the reaction MoOI3* → MoOI2* + I* on Mo(110) precovered with 8.0 O per nm², 1.12 nm² cell by r²SCAN+rVV10//rev-vdW-DF2 (remark: this method puts whole depositions too far uphill; the layer rearranges into a higher form than its reference, and a lower one may exist) → ΔE_r (each adsorbed species calculated separately) -0.25 eV
O-assisted acetylacetonate decomposition (acac* + O* → CH3C(O)CHC(CH2)O* + OH*) on Ru(10-11), acac: acetylacetonate by r²SCAN+rVV10//rev-vdW-DF2 (remark: not checked against measurements) → ΔE_r (each adsorbed species calculated separately) -0.03 eV
the reaction TaBr4* → TaBr3* + Br* on Al-terminated Al3Ta(110) by rev-vdW-DF2 (remark: this method puts whole depositions too far uphill) → ΔE_r (each adsorbed species calculated separately) -0.06 eV
reaction Ni(cyclo[CCHCHCHCH])(Cp)* → Ni(Cp)* + cyclo[CCHCHCHCH]* on Ni-terminated δ-Ni2Si(100) (axes b < a < c) by optB88-vdW//rev-vdW-DF2 (remark: this method puts whole depositions too far uphill) → ΔE_r (each adsorbed species calculated separately) 0.47 eV
dissociation of adsorbed HCOOH into adsorbed CHOH and O on Ir(111) by RPBE//rev-vdW-DF2 (remark: not checked against measurements) → ΔE_r (each adsorbed species calculated separately) 0.32 eV
clean W(110) surface, reaction MoCl5 → MoCl4* + Cl* at a full inhibitor layer of pyrrole (bound by pyrrole → C4H4N* + ½ H2; 4.7 per nm²), less one molecule per cell,, cell footprint 1.48 nm² by rev-vdW-DF2//r²SCAN+rVV10 (remark: not checked against measurements) → ΔE_rxn (separated reactants → adsorbed products) -2.02 eV
hydroxylated rutile-SnO2(110) carrying 4.7 terminal OH nm⁻² and 4.7 bridging OH nm⁻², reaction O-H* + (O)2Sn(NMe2)2* → (O)3Sn(NMe2)* + HNMe2 (later ligand exchange; following O-H* + Sn(NMe2)4 → O-Sn(NMe2)3* + HNMe2 and then O-H* + O-Sn(NMe2)3* → (O)2Sn(NMe2)2* + HNMe2; the grafted Sn is bonded to two O of the surface), cell cross-section 1.29 nm² parallel to the surface by rev-vdW-DF2//r²SCAN+rVV10 (remark: not checked against measurements; sensitive to the slab's thickness; the proton has already passed before the step; the starting fragment isn't quite the equation's) → E_rxn to fully separated products 1.86 eV, reaction energy including product desorption, at the best site found 0.96 eV
reaction RhCp(CO)2* + O* → Rh(CO)2* + cyclo[CH(O)CHCHCHCH]* on Rh(111) by rev-vdW-DF2 (remark: this method puts whole depositions too far uphill) → ΔE_r (each adsorbed species calculated separately) 0.15 eV